Simulation summary

LiCuMnS₂ (lithium copper manganese sulfide) [No. 24] was studied in a study of an altermagnet's splitting in HSE06 (with r2SCAN's k-mesh correction) (remark: from a coarse k-mesh), where its average altermagnetic spin splitting (HSE06) equals 0.049 eV.

Within a test of r2SCAN+U's magnetic order (no splitting calculated), MnPO₄·H₂O [No. 15] is found to have an average altermagnetic spin splitting (HSE06) of 0.000 eV.

Rb3Mn2Cl7 [I4/mmm] was studied in a test of r2SCAN+U+rVV10's magnetic order (no splitting calculated), where its average altermagnetic spin splitting (HSE06) equals 0.000 eV.

Within a test of r2SCAN's magnetic order (no splitting calculated), Fe₂O(AsO₄) [No. 12] is found to have an average altermagnetic spin splitting (HSE06) of 0.000 eV.

LaCrO3 [Pnma] was studied in a study of an altermagnet's splitting in HSE06 (with r2SCAN+U's k-mesh correction) (remark: from a coarse k-mesh), where its average altermagnetic spin splitting (HSE06) equals 0.018 eV.

Within a test of r2SCAN+U+rVV10's magnetic order (no splitting calculated), NaMnF₄ (sodium manganese fluoride) [No. 14] is found to have an average altermagnetic spin splitting (HSE06) of 0.000 eV.

Within a study of an altermagnet's splitting in HSE06 (with r2SCAN+U's k-mesh correction), Mn₃O₄ (manganese oxide) [No. 141] is found to have an average altermagnetic spin splitting (HSE06) of 0.037 eV.

Within a study of an altermagnet's splitting in HSE06 (with r2SCAN's k-mesh correction), Cu₃Au₂O₆ (copper gold oxide) [No. 5] (remark: from a coarse k-mesh) is found to have an average altermagnetic spin splitting (HSE06) of 0.065 eV.

Within a test of r2SCAN's magnetic order (no splitting calculated), Sr3Co2O5Cl2 [I4/mmm] is found to have an average altermagnetic spin splitting (HSE06) of 0.000 eV.

Mn₂VPN₄ [No. 4] was studied in a test of r2SCAN's magnetic order (no splitting calculated), where its average altermagnetic spin splitting (HSE06) equals 0.000 eV.

Mn₂SiO₄ [No. 122] was studied in a study of an altermagnet's splitting in HSE06 (with r2SCAN+U's k-mesh correction) (remark: from a coarse k-mesh), where its average altermagnetic spin splitting (HSE06) equals 0.028 eV.

Within a study of an altermagnet's splitting in HSE06 (with r2SCAN+rVV10's k-mesh correction), CuBr₂ (copper bromide) [No. 61] (remark: from a coarse k-mesh) is found to have an average altermagnetic spin splitting (HSE06) of 0.042 eV.

Within a test of r2SCAN's magnetic order (no splitting calculated), Fe₂S₃ (iron sulfide) [No. 9] is found to have an average altermagnetic spin splitting (HSE06) of 0.000 eV.

CrF₃ (chromium fluoride) [No. 227] was studied in a test of r2SCAN+U's magnetic order (no splitting calculated), where its average altermagnetic spin splitting (HSE06) equals 0.000 eV.

Na₂Mn₂MoN₄ (sodium manganese molybdenum nitride) [No. 121] was studied in a study of an altermagnet's splitting in HSE06 (with r2SCAN's k-mesh correction), where its average altermagnetic spin splitting (HSE06) equals 0.380 eV.

Mn₂VF₆ (manganese vanadium fluoride) [No. 136] was studied in a study of an altermagnet's splitting in HSE06 (with r2SCAN+U+rVV10's k-mesh correction) (remark: from a coarse k-mesh), where its average altermagnetic spin splitting (HSE06) equals 0.009 eV.